formula  symmetry  system  theory  remark  result
wurtzite zinc(II) oxide  -  Pt<sub>Zn</sub>, charge -1, spin 1/2, about Cs symmetry, nucleus: Zn with 4 O at 1.98 to 1.99 Å, 2.85 Å from the atom with the most spin, mean of 2 alike  DFT-HSE06  the sign means little, as η is near 1  C<sub>Q</sub>(⁶⁷Zn) 6.28 MHz; EFG asymmetry (V<sub>xx</sub> − V<sub>yy</sub>)/V<sub>zz</sub> 0.99
alpha-Al2O3  R-3c  Zn on Al's site next to Zr on Al's site, charge -1, spin 1/2, about C1 symmetry, nucleus: Zn with 6 O at 1.91 to 2.24 Å, part of the defect, 2.82 Å from the atom with the most spin  DD-PBE0 on HSE06 geometries  -  C<sub>Q</sub>(⁶⁷Zn) 18.0 MHz; integrated spin magnetization in the atom's Voronoi volume 0.006 electrons